We ran GW (G0W0 from r2SCAN) on AuZnI3 (space group C2/m) (on the lattice of InZnI3) (remark: doubtful: a control may not isolate what it is meant to, or may not be quite as described) and found that its computed smallest direct gap is 4.076 eV and its median energy of the optical transitions is 7.905 eV.
We ran hybrid DFT (HSE06) on Sn₄Si₃Ge (space group P3m1) and found that its computed smallest direct gap is 0.772 eV.
When Rb2AgBr7 (space group I4/mmm) is calculated with GW (G0W0 from PBE), the computed smallest direct gap is 1.683 eV.
We ran hybrid DFT (HSE06) on InGa₄AlN₆ (space group P3) (-1% strain applied along the [0001] axis) and found that its computed smallest direct gap is 3.052 eV and its median energy of the optical transitions is 8.972 eV.
We ran DD-RSH-CAM on C8H9NSe (space group P-1) (at 1 GPa) and found that its computed smallest direct gap is 3.808 eV.
When AlB4N5 (space group I-4m2) is calculated with RS-DDH, the computed smallest direct gap is 5.771 eV.
We ran DD-PBE0 on SrAg₂SeTe (space group P3m1) (+1.5% biaxial strain parallel to (101̄0)) and found that its computed smallest direct gap is 1.034 eV.
We ran optB88-vdW on ZnZrO3 (space group Pnma) and found that its computed smallest direct gap is 3.250 eV.
We ran hybrid DFT (HSE06) on MgHgZnS₃ (space group Imm2) and found that its computed smallest direct gap is 2.276 eV.
When CsRbK₂Cl₄ (space group P2/m) is calculated with DD-RSH-CAM, the computed smallest direct gap is 8.581 eV and the median energy of the optical transitions is 14.51 eV.
We ran hybrid DFT (HSE06) on Sc2In3YN6 (space group P3m1) and found that its computed smallest direct gap is 2.621 eV and its hole mass (harmonic mean over directions) is 0.440 m_e.
We ran HSE06+D3 on COSe (space group R3m) (+3% biaxial strain in the (10-10) plane) and found that its computed smallest direct gap is 5.573 eV, its energy relative to the unstrained cell is 1.094 meV/atom and its mean in-plane stress, positive in tension is 0.298 GPa.